Li on Zn's site next to Na on Zn's site in wurtzite ZnO (space group P63mc) (charge -1, spin 1/2, about C1 symmetry, nucleus: Zn with 4 O at 1.95 to 1.99 Å, 4.7 Å from the atom with the most spin) was studied in DD-PBE0 on HSE06 geometries (remark: the isotropic part lacks core polarization), where its a_iso(⁶⁷Zn) equals -2.25 MHz and its axial hyperfine parameter b(⁶⁷Zn) (where A∥ = a + 2b) equals 0.85 MHz.